First-principles data

Crystal; Space group; System; Theory; Remark; Result
Cs3MoNaO8W; #156; +0.5% isotropic strain within the (0001) plane; PET-MAD-S 1.6 (machine-learned potential); -; volume per atom 20.7 Å³ per atom
Ca2La2Ru; #123; -; AM05; -; density of states within about 0.4 eV of the Fermi energy 0.984 states/eV per atom
La4Sc4SeS; C2/m; on the lattice of La4Al4SeS; DFT (PBEsol); -; density of states within about 0.2 eV of the Fermi energy 1.503 states/eV per atom
Br2Cl4Rb2Ti; #139; +1.6% isotropic strain within the (001) plane; DFT (PBEsol); without LO-TO splitting; highest Γ-point phonon frequency 328 cm⁻¹
I3N2RbSi2; #59; -; DFT (PBEsol); -; lowest zone-center optical phonon frequency (negative if imaginary) -124.9 cm⁻¹
InTe; Fm-3m; +1.5% shear strain between [001] and [110]; DFT (PBEsol); -; "density of states within about 0.2 eV of the Fermi energy 0.461 states/eV per atom; average vF 10.10 10⁵ m/s; total energy per atom referenced to zero strain 0.300 meV atom⁻¹; shear stress component 0.217 GPa"
In2LiNaO4; #82; -; DFT-LDA; doubtful: it includes the strain energy of another functional's geometry; heat of formation -1.84 eV atom⁻¹
Pb2MgSnSe4; P2/m; +1.5% uniaxial strain along [010]; CHGNet 0.3.0 (machine-learned potential); -; volume per atom 27.2 Å³ per atom